First-principles data

| Crystal | Space group | System | Functional | Remark | Substitutional energy [eV] |
|---|---|---|---|---|---|
| Sn3GeSe4 | Pm | Bi atom occupying a Se lattice site (Bi_{Se}) (site 1 of 4), 1 out of 16 | DFT-HSE06 | doubtful: it includes the strain energy of another functional's geometry | 1.82 |
| Y4SbAsSe2 | P2/m | Ga substituting for As, 1 in 4 | BEEF-vdW | doubtful: it includes the strain energy of another functional's geometry | 1.84 |
| TaFeAs | Pnma | Sc substituting for Ta, 1 in 8 | DFT-r2SCAN | - | -1.45 |
| stannite-type Cu2ZnSiTe4 | - | Ru atom occupying a Zn lattice site (Ru_{Zn}), 1 out of 5 | DFT-r2SCAN | doubtful | 2.19 |
| CaMgIn | I4/mmm | Ag atom occupying a Mg lattice site (Ag_{Mg}), 1 out of 10 | DFT-r2SCAN | - | 0.09 |
| Y2Pd5Cu5 | Pmmm | Sr substituting for Y (18-fold site), 1 in 4 | DFT-HSE06 | doubtful: it includes the strain energy of another functional's geometry | 0.97 |
| PtAg3 | I4/mmm | Cu atom occupying an Ag lattice site (Cu_{Ag}) (site 1 of 2), 1 out of 24 | PET-OMat-S (machine-learned potential) | - | 0.16 |
| Ga6P5As | P31m | N substituting for P (site 1 of 2), 1 in 15 | DFT-r2SCAN | - | 1.16 |
| CdZn5SSe5 | P3m1 | In atom occupying a Zn lattice site (In_{Zn}) (site 1 of 5), 1 out of 15 | SevenNet-0+D3(BJ) (machine-learned potential) | - | 0.47 |
| Cd3Ga2HfO8 | P1 | Ag substituting for Cd (site 3 of 3), 1 in 6 | r2SCAN+D3(BJ) | doubtful: it includes the strain energy of another functional's geometry | 2.82 |
| Ni6BSi2 | P31m | Ge atom occupying a Si lattice site (Ge_{Si}), 1 out of 6 | DFT-HSE06 | - | 0.77 |
| La8GeP3Te4 | R-3m | S atom occupying a Te lattice site (S_{Te}) (site 1 of 2), 1 out of 8 | r2SCAN-L | doubtful: it includes the strain energy of another functional's geometry | -0.82 |
| In3AlP2As2 | Cmm2 | Sn atom occupying an As lattice site (Sn_{As}), 1 out of 8 | DFT-r2SCAN | - | 2.11 |
| Ta3Sn | Pm-3n | La substituting for Ta, 1 in 24 | rMS-RPBEl | doubtful: it includes the strain energy of another functional's geometry | 2.24 |
| AgAlO2 | Pna21 | Ru substituting for Ag, 1 in 8 | DFT-HSE06 | doubtful: it includes the strain energy of another functional's geometry | 2.14 |
| MgCd3Zn2Se6 | Cm | S substituting for Se (site 4 of 6), 1 in 18 | DFT-HSE06 | doubtful: it includes the strain energy of another functional's geometry | -0.12 |
| Cu2ZnSnS4 | I-42m | Rh substituting for Sn, 1 in 5 | DFT (LDA) | doubtful: it includes the strain energy of another functional's geometry | 1.39 |
| HfNi3Zn2 | P-3m1 | Cd substituting for Zn (next to 3 Hf, 8 Ni and 3 Zn), 1 in 12 | r2SCAN+rVV10 | - | 0.74 |
| YSc4In3N8 | Pm | C atom occupying a N lattice site (C_{N}) (site 5 of 8), 1 out of 16 | optB88-vdW | doubtful: it includes the strain energy of another functional's geometry | 3.82 |
| MgLa2Pt3Zn4 | C222 | Hg substituting for Zn (site 1 of 3), 1 in 12 | DFT-HSE06 | - | 0.46 |
| HfZr2NbN4 | P4/mmm | Bi substituting for Zr, 1 in 8 | r2SCAN+SOC | - | 8.59 |
| La2Zn3Al6 | P31m | Lu atom occupying a La lattice site (Lu_{La}), 1 out of 6 | PET-MAD-S 1.6 (machine-learned potential) | - | 0.75 |
| Nb2CSSe | P3m1 | Si substituting for C, 1 in 7 | HSE06+D3(BJ) | - | 2.42 |
| Ge2As2Te5 | P-3m1 | Bi atom occupying an As lattice site (Bi_{As}), 1 out of 8 | rev-vdW-DF2 | - | -0.36 |
| Ti4ZnInN2 | P-6m2 | S atom occupying a N lattice site (S_{N}), 1 out of 8 | r2SCAN+D3(BJ)-ATM | - | 2.17 |
| Ga2Se2Te | I41md | Pt atom occupying a Ga lattice site (Pt_{Ga}), 1 out of 16 | SOGGA | doubtful: it includes the strain energy of another functional's geometry | 2.28 |
| InS (indium(II) sulfide) | Pnnm | Ir atom occupying a S lattice site (Ir_{S}), 1 out of 16 | r2SCAN+rVV10+SOC | - | 3.50 |
| Sb4STe5 | - | As atom occupying a Te lattice site (As_{Te}) (site 3 of 3) in a sheet, 1 out of 10 | DFT-HSE06 | doubtful | 0.79 |
| Mg3Ir2Cu | C2/m | Ni substituting for Ir, 1 in 8 | DFT-r2SCAN | - | 0.52 |
| double perovskite Ba2MgUO6 | - | N atom occupying an O lattice site (N_{O}), 1 out of 18 | vdW-DF2 | doubtful: it includes the strain energy of another functional's geometry | 5.69 |
| Nb3B2 | P4/mbm | Cd substituting for Nb (12-fold site), 1 in 18 | DFT-r2SCAN | - | 2.08 |
| beta′-molybdic anhydride | - | In atom occupying a Mo lattice site (In_{Mo}) (site 1 of 2), 1 out of 8 | AM05 | doubtful: it includes the strain energy of another functional's geometry | 7.79 |